Calculated properties

Task: estimate the GGA-PBEsol result for the (010) surface of In2GaAsSb2 (Imm2) (6.7 Å film) (remark: doubtful: it includes the strain energy of another functional's geometry).
Answer: surface energy σ 0.54 J/m²

Task: estimate the GGA-PBEsol result for Ge6SiC(11-20) (P3m1, no. 156) (5.7 Å thin film).
Answer: surface energy σ 0.78 J/m²

Q: What does MACE-MPA-0 (machine-learned potential) give for ferroelectric lithium niobate(11-20) (5.2 Å thin film)?
A: The surface energy σ is 0.84 J/m².

Task: estimate the PET-MAD-S 1.6+D3(BJ) (machine-learned potential) result for the (110) surface of AgAlTe2 (I-42d) (6.6 Å film).
Answer: surface energy σ 0.44 J/m²